compound, space group, functional, density of states within about 0.4 eV of the Fermi level [states/eV per atom]
Pt1 S8 W3, P-6m2, PBE+D3(BJ), 0.247
C6 Mo1 Nb1 Ru4, P-6m2, PBEsol, 0.516